First-principles data

At the r²SCAN level, ordered CsMg₀.₅Zn₀.₅TlF₄ (No. 38) (remark: doubtful) shows an electron band mass of 0.61 mₑ.
At the optB88-vdW level, Ca₂Bi₂SbPO₈ (No. 8) shows an electron band mass of 0.86 mₑ.
At the r²SCAN level, orthorhombic AgCNS (No. 58) shows an electron band mass of 0.81 mₑ.
According to WC, BeGeAs2 (I-42d) has an electron band mass of 0.31 mₑ.